{"formula": "MnFe₄Al₃", "sg": "P4/mmm", "case": "uniaxial [001] strain of -1%", "xc": "GGA-PBEsol", "remark": "doubtful", "strain energy [meV per atom]": 0.747}
{"formula": "2H-AgAlO₂", "case": "+2.4% [112̄0]/[11̄00] shear strain", "xc": "GGA-PBEsol", "strain energy [meV per atom]": 2.127, "shear stress σ_s [GPa]": 2.565}
{"formula": "KPF₆", "sg": "R3̄", "case": "+3.6% [0001]/[112̄0] shear strain", "xc": "PET-OMat-S+D3(BJ) (machine-learned potential)", "strain energy [meV per atom]": 0.416, "shear stress σ_s [GPa]": 0.292}
{"formula": "C14 TiCr₂", "sg": "P6₃/mmc", "case": "under biaxial strain of -1% in the (0001) plane", "xc": "PET-OMat-S (machine-learned potential)", "strain energy [meV per atom]": 2.343, "avg. in-plane stress (+ = tension) [GPa]": -2.784}
{"formula": "BaSr₂Ti₃O₉", "sg": "P3̄m1", "case": "under biaxial strain of +2.4% in the (0001) plane", "xc": "SevenNet-l3i5 (machine-learned potential)", "strain energy [meV per atom]": 14.58, "avg. in-plane stress (+ = tension) [GPa]": 7.577}
{"formula": "Co4N", "sg": "Pm-3m", "case": "+1% uniaxial strain along [001]", "xc": "SevenNet-l3i5 (machine-learned potential)", "strain energy [meV per atom]": 0.414, "uniaxial stress (+ tensile, − compressive) [GPa]": 1.284}
{"formula": "CdI2-type HfSe₂", "case": "uniaxial [0001] strain of +1.5%", "xc": "LDA", "strain energy [meV per atom]": 0.365, "uniaxial stress (+ tensile, − compressive) [GPa]": 0.655}
{"formula": "Fe₇Mn₃", "sg": "P3m1", "case": "+6.75% [0001]/[112̄0] shear strain", "xc": "MEAM (force field)", "strain energy [meV per atom]": 5.592, "shear stress σ_s [GPa]": 2.130}